Calculated properties

Task: estimate the HSE06 result for trigonal Mg₃YN₃ (#162).
Answer: computed band gap E_g 2.78 eV

Q: What does r²SCAN give for NaCl-type YH?
A: The magnetization M is 0.00 μB/atom.

Task: estimate the r2SCAN+rVV10 result for In4ZrSe2S6 (R3m).
Answer: density 4.75 g/cm3, energy relative to the most stable decomposition products 35 meV per atom and E_coh per atom 4.06 eV per atom

Q: What does r²SCAN give for the (021) facet of monoclinic PbSr₃₂Ge₇N₃₂ (#5) (remark: may be polar)?
A: The surface energy per unit area is 0.73 J m⁻².